DFT results

- wurtzite gallium nitride, gallium-site manganese, charge +2, spin 1, about C3v symmetry, nucleus: Ga with 4 N at 1.94 to 1.97 Å, 6.08 Å from the atom with the most spin, mean of 6 alike: hybrid DFT (HSE06) e²qQ/h for ⁶⁹Ga 6.79 MHz, EFG asymmetry parameter η 0.10, net spin within the atom's Voronoi cell 0.000 electrons
- monoclinic gallium oxide, fluorine–vacancy defect pair (F_O–V_Ga), charge 0, spin 1, on the Ga site with 4 O at a mean 1.84 Å and the O site with 3 Ga at a mean 1.91 Å, about C1 symmetry, nucleus: Ga with 6 O at 1.92 to 2.10 Å, 1.98 Å from the atom with the most spin, mean of 2 alike: r²SCAN on HSE06 geometries e²qQ/h for ⁶⁹Ga 11.2 MHz, net spin within the atom's Voronoi cell -0.008 electrons
- IGZO (space group P2/m, no. 10), tungsten–vacancy defect pair (W_In–V_In), Ga and Zn ordered in rows, charge +2, spin 1, on the In site with 6 O at a mean 2.19 Å and the In site with 6 O at a mean 2.19 Å, about C2 symmetry, nucleus: Ga with 5 O at 1.87 to 2.21 Å, 3.83 Å from the atom with the most spin, mean of 2 alike: DD-PBE0 on HSE06 geometries e²qQ/h for ⁶⁹Ga 12.0 MHz, net spin within the atom's Voronoi cell 0.000 electrons
- 4H-silicon carbide, silicon-site gallium, 4H polytype, charge 0, spin 1/2, on the hexagonal site of Si, about C1 symmetry, nucleus: Ga with 4 C at 1.98 to 2.06 Å, part of the defect, 2.06 Å from the atom with the most spin: hybrid DFT (HSE06) e²qQ/h for ⁶⁹Ga 29.9 MHz, EFG asymmetry parameter η 0.33, net spin within the atom's Voronoi cell 0.029 electrons, atomic s spin population ρ_s (PAW sphere) -0.006 electrons, integrated p spin density inside the atomic PAW sphere 0.031 electrons, d-projected spin magnetization within the atom's PAW sphere 0.014 electrons